First-principles data

Compound	Space group	System	Functional	Remark	Result	measured
WC-type NbN	P-6m2	(11-20) surface, 7.4 Å film	PBEsol	-	E_vac − E_F 4.11 eV	NbN (phase not stated): work function 3.92 eV
InBNAs	P3m1	-	PBEsol	-	a-axis lattice constant 3.434 Å; lattice constant c 5.791 Å; crystal density 6.023 g/cm³; average nearest-neighbor distance 1.841 Å; mean bond length at the As site for 3-fold coordination 2.134 Å	-
HfZrTiN3	P3m1, no. 156	neutral Ti vacancy, 24-atom simulation cell, with respect to the elemental phases	PW91	doubtful: it includes the strain energy of another functional's geometry	defect formation enthalpy ΔH_f 3.14 eV	-
Al3PAs2	P3m1	neutral P-on-As antisite (site 1 of 2), 54-atom cell, from the pure elements	PBE	-	defect formation enthalpy ΔH_f -0.29 eV	-
BiSbSe3	-	atomically thin sheet	PBEsol	-	calculated largest E_g near the Fermi energy 0.597 eV; calculated energy of the lowest unoccupied state relative to the highest occupied state 0.597 eV	-
(0001)-oriented CrSn2 surface	P6222, no. 180	slab thickness = 5.0 Å	PBEsol	-	average nearest-neighbor distance 2.809 Å; distance between the top and bottom atomic planes of the slab 2.769 Å; minimum atomic pair distance r_min 2.809 Å	-
(001)-oriented Mg4ZnO5 surface	Immm, no. 71	slab thickness = 22.1 Å	LDA	-	valence band maximum below the vacuum level 4.89 eV	-
Ga3NO3	R-3m, no. 166	neutral Ga vacancy (next to 6 O), 28-atom simulation cell, with respect to the elemental phases	PBE	-	defect formation enthalpy ΔH_f 7.15 eV	-
Ni	Fm-3m	-	LDA	-	electronic density of states near the Fermi level (within about 0.2 eV) 1.591 states/eV per atom; mean magnitude of the group velocity on the Fermi surface 2.986 10⁵ m/s; spin polarisation in the vicinity of the Fermi level -79.55 %; highest spin moment of any atom 0.633 μB	ordered moment 0.6 μB (fcc, for Ni, 0 K, neutron diffraction)
MgCdZn2O4	Amm2, no. 38	-	PBEsol	-	formation energy -1.63 eV atom⁻¹	-
Si3Ge5	P-43m, no. 215	-	GFN1-xTB (tight binding)	-	Hill shear modulus 37.61 GPa; Young's modulus (Voigt–Reuss–Hill average) 96.47 GPa; mixing enthalpy (reference states: Si and Ge, both in space group Fd-3m) -46.25 meV per atom; Poisson's ratio ν_H in the Hill approximation 0.282; estimated Vickers hardness (empirical correlation) 5.679 GPa; aggregate compressional wave velocity V_P 5.595 km s⁻¹	-
Co2NiSi6	C2/m, no. 12	-	optB88-vdW	-	electronic density of states near the Fermi level (within about 0.4 eV) 0.238 states/eV per atom	-
In3GaSe4	P3m1, no. 156	neutral Ga vacancy, 32-atom simulation cell	revPBE+D3(BJ)	doubtful: the moment doesn't fit the electron count, so bands are partly filled on this k-mesh	calculated energy of the lowest unoccupied state relative to the highest occupied state 0.000 eV	-
Fe2CoNiB4	Pm, no. 6	Al replacing B (next to 2 B, 2 Co, 3 Fe and 2 Ni), 25% Al doping	r2SCAN	-	electronic density of states near the Fermi level (within about 0.4 eV) 0.404 states/eV per atom; spin polarisation in the vicinity of the Fermi level -19.34 %; cell spin magnetic moment 3.111 μB; highest spin moment of any atom 1.908 μB	-
Sn3GeF8	C2, no. 5	-	SevenNet-0 (machine-learned potential)	-	bulk elastic modulus 7 GPa	-
silver aluminium telluride	R-3m, no. 166	neutral interstitial Li, 28-atom simulation cell	RPBE	doubtful	electronic density of states near the Fermi level (within about 0.4 eV) 0.229 states/eV per atom	-